Calculated properties

formula  system  functional  remark  result
reaction Ru(EtCp)(dmpd)* → Ru(dmpd)* + (EtCp)* on Ru(0001) precovered with 1.3 (EtCp) per nm²  1.59 nm² cell, dmpd: 2,4-dimethylpentadienyl  rev-vdW-DF2  this method missed its lab check on clean surfaces' barriers; DFT didn't follow the whole path; the saddle is mainly another motion than the bond's breaking  activation barrier from the adsorbed reactant 1.17 eV
MoSi2(10-11) surface reaction SiH3F* → SiH2F* + H* (hexagonal crystal structure, Si-terminated slab)  -  rev-vdW-DF2  this method missed its lab check; the saddle is mainly another motion than the bond's breaking  activation barrier from the adsorbed reactant 0.23 eV; energy of the transition state relative to the gas-phase reactant -0.03 eV
SiHI2* → SiI2* + H* on Mo(111)  -  r²SCAN+rVV10//rev-vdW-DF2  the same calculation in rev-vdW-DF2 missed its lab check; the path may rise further; only an estimate, as no saddle converged; further bonds break past the saddle  activation barrier from the adsorbed reactant 0.00 eV
the reaction CH2CHCH2* → CH2CHCH* + H* on Ir(211)  -  rev-vdW-DF2  this method missed its lab check  activation barrier from the adsorbed reactant 0.57 eV
SiF_ads → F_ads + Si_ads on the (211) surface of rhodium  -  rev-vdW-DF2  this method missed its lab check  activation barrier from the adsorbed reactant 1.75 eV
fragmentation of adsorbed Ta(CH3)2 into Ta(CH3) and CH3 adspecies on Al-terminated Al3Ta(110)  -  optB88-vdW//rev-vdW-DF2  the same calculation in rev-vdW-DF2 missed its lab check; the saddle has no imaginary mode on a rigid slab  activation barrier from the adsorbed reactant 0.81 eV
loss of one H atom from adsorbed CH2CNHCH2 to the Co/Si-terminated CoSi(100) surface, leaving CH2CNHCH* and H*  -  r²SCAN+rVV10//rev-vdW-DF2  the same calculation in rev-vdW-DF2 missed its lab check; the slab's lower magnetic state isn't used  activation barrier from the adsorbed reactant 0.36 eV
dissociation of adsorbed PF3 into adsorbed PF2 and adsorbed F on the Ru/Si-terminated (110) surface of CsCl-type RuSi  -  optB88-vdW//rev-vdW-DF2  the same calculation in rev-vdW-DF2 missed its lab check  activation barrier from the adsorbed reactant 1.08 eV; energy of the transition state relative to the gas-phase reactant -0.45 eV
the reaction CCCC(CF)O* → CCCC(C)O* + F* on Al-terminated θ-CuAl2(001)  -  rev-vdW-DF2  this method missed its lab check; the surface itself rearranges  activation barrier from the adsorbed reactant 0.05 eV
reaction Ru(C6H6)(chd)* → Ru(cyclo[CCHCHCHCHCH])(chd)* + H* on Al-terminated RuAl(100)  chd: 1,3-cyclohexadiene  RPBE//rev-vdW-DF2  the barrier may be too low, as DFT didn't follow the whole path; the reactant is unbound in this method, so this means little  activation barrier from the adsorbed reactant 1.18 eV
decomposition of adsorbed SiO to O and Si adatoms over silicon-terminated IrSi(011) (lattice constants ordered b < a < c)  -  rev-vdW-DF2  this method missed its lab check  activation barrier from the adsorbed reactant 1.62 eV; energy of the transition state relative to the gas-phase reactant -1.60 eV
reaction Ti(N(CH3)2)* → Ti* + N(CH3)2* on Si-terminated TiSi(210) (axes b < c < a)  -  rev-vdW-DF2  this method missed its lab check  activation barrier from the adsorbed reactant 1.15 eV
reaction Mo(N(CH3)2)2(NH3)* → Mo(N(CH3)2)2* + NH3* on Mo/N-terminated β-Mo2N(001)  -  optB88-vdW//rev-vdW-DF2  the same calculation in rev-vdW-DF2 missed its lab check  activation barrier from the adsorbed reactant 1.11 eV
surface reaction Ta(NH3)I4(ads) → Ta(NH2)(HI)I3(ads) on N-terminated ε-TaN(10-11)  -  optB88-vdW//rev-vdW-DF2  the same calculation in rev-vdW-DF2 missed its lab check; only an estimate, as no saddle converged  activation barrier from the adsorbed reactant 1.97 eV
dissociation of adsorbed SiBrI2 into adsorbed SiBrI and adsorbed I on the Si-terminated (021) surface of C49-TiSi2 (indexed with a < c < b)  -  RPBE//rev-vdW-DF2  the surface itself rearranges; an adsorbate has partly split; further bonds break past the saddle  activation barrier from the adsorbed reactant 0.10 eV
loss of one H atom from adsorbed Ir(CH2CHCH2)3 to the Al/Ir-terminated IrAl(110) surface, leaving Ir(CH2CHCH2)2(CH2CHCH)* and H*  -  optB88-vdW//rev-vdW-DF2  the same calculation in rev-vdW-DF2 missed its lab check; the barrier may be too low, as DFT didn't follow the whole path  activation barrier from the adsorbed reactant 0.31 eV; energy of the transition state relative to the gas-phase reactant -0.45 eV
the reaction H2* → 2 H* on Al/Ni-terminated NiAl(110) precovered with 7.5 Cl per nm²  0.94 nm² cell  RPBE//rev-vdW-DF2  -  activation barrier from the adsorbed reactant 0.10 eV; reverse activation barrier from the separately adsorbed products 0.56 eV; energy of the transition state relative to the gas-phase reactant 0.15 eV
SiF(a) → F(a) + Si(a) on the NiSi2(111) surface terminated by Si  -  optB88-vdW//rev-vdW-DF2  the same calculation in rev-vdW-DF2 missed its lab check  activation barrier from the adsorbed reactant 0.44 eV
reaction Al(N(CH3)2)3* → Al(N(CH3)2)2* + N(CH3)2* on Al-terminated γ-TiAl(110)  -  optB88-vdW//rev-vdW-DF2  the same calculation in rev-vdW-DF2 missed its lab check  activation barrier from the adsorbed reactant 0.62 eV; energy of the transition state relative to the gas-phase reactant -2.13 eV
loss of one H atom from adsorbed CH3C(CH)CH to the Al/Sc-terminated Al3Sc(111) surface, leaving CH3C(C)CH* and H*  -  RPBE//rev-vdW-DF2  -  activation barrier from the adsorbed reactant 1.54 eV
cyclo[CH2CH2CH2CH2CHCH]* ⟶ cyclo[CH2CH2CH2CHCHCH]* + H* on Al3Ti(110) with Al termination  -  r²SCAN+rVV10//rev-vdW-DF2  the same calculation in rev-vdW-DF2 missed its lab check  activation barrier from the adsorbed reactant 1.15 eV; energy of the transition state relative to the gas-phase reactant 0.56 eV
fragmentation of adsorbed SiClOH into OH and SiCl adspecies on Si-terminated Mo5Si3(110)  -  RPBE//rev-vdW-DF2  -  activation barrier from the adsorbed reactant 1.00 eV
the reaction ScCpCl* → ScCl* + (Cp)* on Sc/Si-terminated ScSi(010) (axes c < a < b)  -  r²SCAN+rVV10//rev-vdW-DF2  the same calculation in rev-vdW-DF2 missed its lab check; the program warned about an electronic state; a much lower path may exist  activation barrier from the adsorbed reactant 1.61 eV
the reaction SiHF3* → SiHF2* + F* on W(110)  -  r²SCAN+rVV10//rev-vdW-DF2  the same calculation in rev-vdW-DF2 missed its lab check; it probably has a faster way to split; the saddle is mainly another motion than the bond's breaking  activation barrier from the adsorbed reactant 0.16 eV; energy of the transition state relative to the gas-phase reactant -0.16 eV